Computed values

With r2SCAN, we obtain for CsLiZnTe2 in I-4m2, No. 119 a theoretical electronic band gap of 2.0 eV.
With PBEsol, we obtain for Pb6Bi3IBr2 in C2/m a bulk modulus of 34 GPa.